First-principles data

At the HSE06@PBE level, the (010) facet of ottemannite tin sesquisulfide (t_film = 5.7 Å) shows an IP of 6.4 eV. Experimentally, Sn2S3 (Pnma) has an ionisation energy of 4.66 eV (single crystal, 300 K, XPS).
According to LDA, the (100) facet of NaAlSi (P4/nmm) (t_film = 8.1 Å) has an avg. NN distance r_NN of 2.656 Å, a film thickness measured between the outermost atomic centers of 6.076 Å and a minimum distance between any two atoms of 2.416 Å.
According to r2SCAN, InAlO3 (R3c) (remark: doubtful: it includes the strain energy of another functional's geometry) has a formation energy from the elements of -2.5 eV atom⁻¹.
At the PBE level, Zr₂O₃Se (Pmm2) shows a calculated widest band gap in the vicinity of the Fermi level of 1.383 eV and a calculated HOMO-LUMO gap of 1.383 eV.
According to r2SCAN, the (10-10) facet of ZnNiTe₂ (P-3m1) (t_film = 7.3 Å) (remark: doubtful: it includes the strain energy of another functional's geometry) has a surface energy σ of 0.2 J/m^2.
According to PBE, the (010) facet of Al₃P₂As (Imm2) (t_film = 5.9 Å) has a surface energy σ of 0.9 J/m^2.
At the PET-OMAD-S (machine-learned potential) level, TiSiC₂ (P6₃mc) shows a volume of 12 A^3/atom.
At the PBEsol level, the (100) facet of NbCrC (P4/nmm) (t_film = 4.6 Å) (remark: doubtful) shows a work function φ of 4.0 eV.